a shorted capacitor of polar (Pca21) Hf0.5Zr0.5O2 (111) between Ru(0001) electrodes, 6 cation planes thick, ordered alloy, hcp Ru strained to fit the film, abrupt single-domain model, polarization counted from cubic fluorite, with Al in place of the metal of the electrode's first plane at its top interface, polarized away from the top interface
functional: r2SCAN+rVV10
remark: not checked against measurements
shift of the top interface's electron barrier from the unmodified interface's: -0.63 eV

(001)-oriented polar orthorhombic Hf₀.₅Zr₀.₅O₂ (space group Pca2_1) between short-circuited titanium-terminated TiN(111) electrodes, 8 cation planes thick, ordered alloy, rock-salt TiN strained to the film, abrupt single-domain model, polarization relative to cubic fluorite, W in place of the metal of the electrode's first plane at the top interface, polarized away from the top interface
functional: TASK on r2SCAN+rVV10 geometries
remark: not checked against measurements; the film became distorted at an interface; the reference film became distorted at an interface
shift of the top interface's electron barrier from the unmodified interface's: 0.48 eV

shorted MIM capacitor with a wurtzite Al₀.₆₇Sc₀.₃₃N(0001) dielectric and Pt(111) electrodes, 8 cation planes thick, ordered alloy (minority cations in zigzag chains), epitaxially strained fcc Pt, ideally abrupt interfaces, single polar domain, Ru as the top electrode's first atomic plane, P up, toward the top interface
functional: PBEsol on r2SCAN+rVV10 geometries
remark: not checked against measurements
shift of the top interface's electron barrier from the unmodified interface's: -0.36 eV

short-circuited TiN(111)/Al₀.₆₇Sc₀.₃₃N(0001)/TiN(111) capacitor with a wurtzite film and Ti-terminated electrodes, 8 cation planes thick, ordered alloy with zigzag chains of the rarer cation, rock-salt TiN strained to fit the film, single domain, with Al in place of the metal of the electrode's first plane at its top interface, polarized toward the top interface
functional: LDA on r2SCAN+rVV10 geometries
remark: not checked against measurements; the electrode is strained by up to 5.6%
shift of the top interface's electron barrier from the unmodified interface's: -0.18 eV

shorted MIM capacitor with a wurtzite Al₀.₆₇Sc₀.₃₃N(0001) dielectric and Mo(110) electrodes, 8 cation planes thick, ordered alloy with zigzag chains of the rarer cation, bcc Mo strained to fit the film, abrupt single-domain model, with Nb in place of the metal of the electrode's first plane at its top interface, polarized away from the top interface
functional: RPBE on r2SCAN+rVV10 geometries
remark: not checked against measurements
shift of the top interface's electron barrier from the unmodified interface's: -0.33 eV